Computed values

| crystal | space group | theory | remark | formation energy [eV per atom] |
|---|---|---|---|---|
| Sr2NiH5 | I4mm | DFT (PBEsol) | - | -0.51 |
| Mg2CoRhSi | Pmc21 | DFT-LDA | doubtful: it includes the strain energy of another functional's geometry | -0.47 |